A N–O defect pair (N_C–O_C) in cubic diamond (C) (charge 0, spin 1/2, about Cs symmetry, nucleus: C with 4 C at 1.53 to 1.55 Å, 2.33 Å from the atom with the most spin) was studied in r²SCAN on HSE06 geometries (remark: in a test radical the isotropic part was over 25% off the all-electron value), where its isotropic ¹³C hyperfine coupling a equals 31.7 MHz and its axial ¹³C hyperfine coupling b (A∥ = a + 2b) equals 3.06 MHz.
Within r²SCAN on HSE06 geometries, a C–vacancy defect pair (C_Si–V_Si) in 3C-SiC (F-43m) (3C polytype, charge -1, spin 3/2, about Cs symmetry, nucleus: C with 1 C at 1.57 Å and 2 Si at 1.89 Å, with the most spin) (remark: in a test radical the isotropic part was over 25% off the all-electron value) is found to have an isotropic ¹³C hyperfine coupling a of 61.7 MHz and an axial ¹³C hyperfine coupling b (A∥ = a + 2b) of 22.3 MHz.